(11-20)-oriented Hf<sub>3</sub>NbC<sub>4</sub> surface (space group R-3m, rhombohedral), 4.9 Å film by GGA-PBE → surface energy per unit area 3.54 J/m^2
HfTeSe, isolated sheet by r²SCAN+rVV10 (remark: doubtful: the cell and its end members may not have kept one structure) → mixing energy relative to isostructural HfSe<sub>2</sub> and HfTe<sub>2</sub> sheets 9.697 meV per atom
(010)-oriented Ti<sub>3</sub>Cu<sub>2</sub>Al surface (space group Pmmn, orthorhombic), 8.3 Å film by DFT-LDA → ⟨d<sub>NN</sub>⟩ 2.518 Å, z<sub>max</sub> − z<sub>min</sub> of the slab's atomic positions 6.806 Å, min. internuclear distance 2.495 Å
(100)-oriented In<sub>2</sub>AlAs<sub>3</sub> surface (space group Imm2, orthorhombic), 4.2 Å film by PBE+D3(BJ) → VBM depth below vacuum 5.23 eV